Calculated properties

With DFT (LDA), we obtain for the (0001) surface plane of V₃Se₄ in P6₃/m (8.3 Å thick film) (remark: doubtful: the result may owe much to the strain of another method's geometry) a spin polarisation near the Fermi level of 63.33 % and a largest spin moment on one atom of 2.125 μB.